DFT results

AM05 predicts that Co$_2$Pd$_3$Fe (Pmm2) (-1% strain applied along the [001] axis) has a magnetic moment per atom of 1.24 μ_B/atom.
r2SCAN gives Sr$_2$MnN$_2$O$_8$ (C2/m) (remark: doubtful: two programs disagree under PBEsol) a magnetic moment per atom of 0.38 μ_B/atom.
rVV10 predicts that CrMnSe$_4$ (C2/m) has a magnetic moment per atom of 0.87 μ_B/atom.
HSE06 gives FeRh$_4$ZnCd$_2$ (P4/mmm) (remark: not the ground state) a magnetic moment per atom of 0.67 μ_B/atom.
HSE06 predicts that PuIn$_2$ (Cmmm) (+2.25% (100) biaxial strain) (remark: not the ground state) has a magnetic moment per atom of 0.00 μ_B/atom.
HISS gives Mn$_2$V$_3$GaS$_8$ (R$\bar{3}$m) (remark: not the ground state) a magnetic moment per atom of 1.14 μ_B/atom.
r2SCAN predicts that MnFe3Si4 (R3) (-0.8% biaxial strain in the (0001) plane) has a magnetic moment per atom of 0.64 μ_B/atom.
HLE17 gives hexagonal CsVCl3 (P63/mmc) a magnetic moment per atom of 0.60 μ_B/atom.
MS1 gives NiPt (Pmma) (at 9 GPa) a magnetic moment per atom of 0.68 μ_B/atom. In experiments on NiPt (disordered, Fm-3m) at ambient pressure, the saturation moment per atom is 0.25 μB (disordered, vibrating sample magnetometer).
vdW-DF2 predicts that FeCo$_4$Pd$_2$Pt$_3$ (Pmm2) (under 5 GPa) has a magnetic moment per atom of 1.15 μ_B/atom.
r2SCAN gives MnFe$_2$PtPd$_2$ (C2/m) a magnetic moment per atom of 1.92 μ_B/atom.
r2SCAN predicts that ZnV$_2$O$_4$ (I4$_1$/amd) has a magnetic moment per atom of 0.00 μ_B/atom.
r2SCAN predicts that ZrMn$_2$Cd$_3$ (P4/mmm) has a magnetic moment per atom of 0.00 μ_B/atom.
SCAN gives RaMnTeO$_6$ (P312) (under 6 GPa) a magnetic moment per atom of 0.33 μ_B/atom.
PBEsol gives Sc2MnNiO6 (P21/c) a magnetic moment per atom of 0.50 μ_B/atom.
HSEsol predicts that Y2MnS4 (Fd-3m) (+3% uniaxial strain along [001]) has a magnetic moment per atom of 0.71 μ_B/atom.
HSE06 predicts that CaCrCoC2 (I-4m2) (spins up-up-down) (remark: doubtful) has a magnetic moment per atom of 0.09 μ_B/atom.
HSEsol predicts that La$_2$MnZnAs$_2$S$_2$ (P$\bar{4}$m2) (+0.5% (100) biaxial strain) has a magnetic moment per atom of 0.00 μ_B/atom.
HSE03 gives FeAu$_2$In (Pmmm) (+1.5% strain applied along the [100] axis) (remark: doubtful: it relaxed to a cell whose proportions differ from the given one's by over 8%) a magnetic moment per atom of 0.00 μ_B/atom.
PBEsol+SOC gives VO2 (Pbcn) a magnetic moment per atom of 0.33 μ_B/atom.
PBEsol gives Co$_4$NiCu$_3$ (R$\bar{3}$m) a magnetic moment per atom of 0.86 μ_B/atom.
r2SCAN gives YCoF6 (R-3) (on the lattice of InCoF6) a magnetic moment per atom of 0.50 μ_B/atom.
LDA gives NbFe$_6$Ge$_4$Si$_2$ (P6/mmm) a magnetic moment per atom of 0.00 μ_B/atom.
rev-vdW-DF2 predicts that NbVI$_6$ (P$\bar{3}$1m) (-1.5% strain applied along the [11$\bar{2}$0] axis) (remark: doubtful: the cell isn't fully relaxed) has a magnetic moment per atom of 0.37 μ_B/atom.